Computed values

r²SCAN+U shifted to the HSE06 gap predicts that monoclinic F5OV2 (C2) has a principal refractive index at 589 nm (axis inclined 34° to c) of 1.71, a refractive index along the b axis at 589 nm of 1.99 and a refractive index for 589 nm light polarised at an angle of 53° to the a-axis of 2.12.